According to HISS, an N vacancy with added H near the interface of Si3N4 on the polar faces of GaN (1.4 Å into the GaN from interface 1, the Ga face, (0001), of GaN against Si3N4) (remark: one site in one model; the glass itself may hold the carrier; the passivant doesn't stay bonded at the defect; its depth differs with its charge; the same calculation in HSE06 missed its lab check) has a thermodynamic charge transition level ε(+4/+2) referenced to the GaN valence band maximum of 0.53 eV.
According to HISS, interstitial H near the interface of HfO2 on GaN(0001) (1.3 Å into the amorphous HfO2 from interface 1, the Ga face, (0001), of GaN against HfO2, bonded to 1 O at charge +1, bonded to 2 Hf at charge -1) (remark: one site in one model; a metastable level in HSE06; includes a wider rearrangement of the stack; the H stays a proton, with its electrons on the stack's own atoms; not converged with the cell's size; the same calculation in HSE06 missed its lab check) has a thermodynamic charge transition level ε(0/-1) referenced to the GaN valence band maximum of 2.23 eV.